First-principles data

Rh2FeSn (space group I4/mmm), (112) surface by DFT-r2SCAN → surface energy σ 1.5 J m⁻²
MgHgZn2Se4 (space group I-42m) by QSGW with the vertex → vertex-corrected QSGW band gap 2.53 eV, Eg^dir (QSGW + vertex) 2.53 eV